First-principles data

excess La atom in non-crystalline Si4O5N2, midgap Fermi level by r2SCAN+rVV10 on r2SCAN geometries (remark: not checked against measurements; a learned potential made the glass) -> preferred charge state 1 e
SiMe3(NMe2) adsorbed on chlorinated α-Al2O3(0001), with 5.1 terminal Cl and 5.1 bridging OH per nm², coverage 0.73 per nm², intact by rev-vdW-DF2//r2SCAN+rVV10 (remark: not checked against measurements) -> adsorbate binding energy Eb (more negative = stronger binding) -0.30 eV
diamond cubic silicon, substitutional S impurity paired with a substitutional C impurity (SSi–CSi), overall spin moment 1 μB when the defect charge is +1, 0 μB when it is 0 by HISS (remark: such values missed their lab check) -> photon energy of vertical emission on electron capture at charge +1, if radiative 0.58 eV, vertical optical ionization energy, electron to the conduction band, initial charge state 0 0.90 eV, vertical transition energy for radiative hole capture, initial charge state 0 0.52 eV, Franck-Condon photoionization energy for hole release from charge +1 0.84 eV
bare (110)-oriented NiAl surface, ordered monolayer of the amine C8H19N (R-NH2 → RNH2*, R = octyl), molecules packed at 3.46 per nm², 2 to a cell by rev-vdW-DF2 (remark: this kind of calculation missed its lab check; such changes were mostly too negative) -> work function change upon coating -2.50 eV
B diffusion along the coincidence interface of W(001) with TiN(001), 8:9 coincidence cell, rotation angle 45°, TiN strained by -0.2% and -0.2% by DFT-PBEsol (remark: the same calculation in r2SCAN missed its lab check; an idealized interface) -> activation energy for diffusion along [010] (including any defect formation energy) 3.25 eV, activation energy for diffusion along [-100] (including any defect formation energy) 3.25 eV, activation energy in the easiest direction minus the bulk value 1.64 eV, activation energy of the triple product sδD_gb minus that of bulk diffusion (easiest direction) -2.54 eV
amorphous In-Ga-Zn-O (In:Ga:Zn = 1:2:1), Ga atom (bonded to 5 O; 3.98 Å from the defect) at an O vacancy with two H 2.2 and 4.7 Å away (charge +2; as one H on metal and a hydroxyl; the missing O was bonded to 2 In, 1 Ga and 1 Zn; the metals nearest to the vacant site are Zn at 2.0 Å, Ga at 2.1 Å, In at 2.5 Å, In at 2.9 Å and Ga at 3.2 Å) by DFT-r2SCAN (remark: not checked against measurements; a learned potential made the glass; without the cell's charged background, about 0.2 eV higher per unit of positive charge; with the core hole its sign may differ) -> initial-state Ga 1s core-level binding energy shift relative to the Ga average in the defect-free film 0.16 eV, Ga 1s BE shift (initial state only, same atom, defective minus pristine) 0.15 eV
Ir(111) with a quarter monolayer of O adsorbed at fcc hollows in a (2×2) pattern, N atom (bonded to 2 C and Hf; N-C 1.36 to 1.46 Å, N-Hf 2.18 Å; one of 2 alike) of intact adsorbed HfCp(NMe2)3, at a coverage of 0.98/nm² by RPBE ΔSCF on r2SCAN+rVV10 geometries (remark: not checked against measurements) -> core-level N 1s binding-energy shift (relative to N bonded to 2 C and Hf in gaseous HfCp(NMe2)3, a mean over 3 such atoms, after adding the adsorbate-free surface's work function) 0.09 eV
cubic cadmium telluride, H substituting for Te (HTe), Δμi = 0 for all elements, relative to the elemental phases by rev-vdW-DF2 with HSE06 band edges (remark: not checked against measurements) -> formation energy with the Fermi level at midgap 2.19 eV, lowest-formation-energy charge state at midgap 1 e
H_i in a-In-Si-O (In:Si = 14:1), mean over 5 sampled sites with 3 In nearby by DFT-HSE06 (remark: a learned potential made the glass; not checked against measurements; in r2SCAN it would probably ionise first at some sites) -> lowest elementary-step migration energy of metal-bound H to another metal, charge -1 0.81 eV
an extra F atom in amorphous WSi2, in one cell, at the highest saddle of the easiest endless path, with nearby atoms Si 1.69, Si 2.31, Si 2.60 Å away, without zero-point energy by DFT-r2SCAN (remark: not checked against measurements; a most stable site has a host atom moved to another place, and a lower one may have been missed; an unconverged hop may be higher; for H in metallic glasses such barriers are mostly above the measured ones; a learned potential made the glass) -> diffusion activation energy 2.89 eV
hydroxylated m-HfO2(-111) slab with 2.3 singly coordinated and 2.3 bridge-bonded OH groups per nm² of surface, C atom (bonded to O and S, and to O of the surface) of intact adsorbed COS, at a coverage of 0.76/nm² by HSE06 ΔSCF on r2SCAN+rVV10 geometries (remark: not checked against measurements; at best metastable, as a reacted form is lower; less sure, as electrons probably drifted into a level that the hole pulls down) -> XPS chemical shift of C 1s vs. C bonded to O and S in the free COS molecule -1.56 eV
bixbyite indium(III) oxide, In-site vacancy paired with Zn substituting for In (VIn–ZnIn), at In sites with 6 O neighbors (average 2.18 Å) and 6 O neighbors (average 2.19 Å), spin moment 2 μB in the 0 charge state and 1 μB in the -1 charge state by DD-r2SCAN -> (-1/0) charge transition level above the VBM 2.12 eV, (-1/0) charge transition level below the CBM 1.40 eV
α-cristobalite SiO2(101) with 4.9 single silanols per nm², band of the bend of OH bonded to Si (mixed with the Si-O stretch of OH bonded to Si; motion of the slab's own bonds; the higher in wavenumber of 2 such; 2 modes per cell) at the reacting site before the step O-SiMe3* + SiCl4 → O-SiCl3* + SiMe3Cl (earlier: SiMe3(NMe2) binds at O-H and loses NMe2 as HNMe2), 1.6 nm² cell by rev-vdW-DF2 (remark: such values missed their lab check in r2SCAN+rVV10) -> harmonic band position averaged over modes with intensities as weights 965 cm-1
first intermediate in the aqueous oxidation of the Al-N bond of AlCl2(H2O)-NH2 (a cluster model of AlN) by Br2, 3 further explicit waters, etchant at 1 mol/L, multistep oxidation; at this point: with the bond whole and no new group other than water on the metal by ωB97M-V/SMD//B3LYP-D4 -> Wiberg bond index of the Al–N bond to the leaving group 0.38, charge of the central Al in Knizia's intrinsic atomic orbital scheme 1.19 e, leaving N atom charge (IAO) -0.75 e
otherwise H-covered (000-1) surface of 4H-SiC, reaction H2O(g) → OH* + H* (dissociative adsorption) at two neighbouring top atoms (bare C and bare C), 0.98 nm² surface cell by r2SCAN+rVV10 -> O–C distance for the bond formed in the reaction, in the product 1.48 Å, H–C distance for the bond formed in the reaction, in the product 1.10 Å
bare rutile GeO2(110), ordered monolayer of the phosphonic acid C12H27O3P (R-PO(OH)2 → RPO3H* + H*, R = dodecyl, H* on a surface anion), 4.2 molecules per nm², 3 per cell by r2SCAN+rVV10 on rev-vdW-DF2 geometries (remark: this kind of calculation missed its lab check; sensitive to the slab's thickness; such changes were mostly too negative; not every molecule is bonded to the surface; a proton has passed between the heads, so the equation gives their average form) -> ΔΦ (vacuum level shift, no band bending) -2.08 eV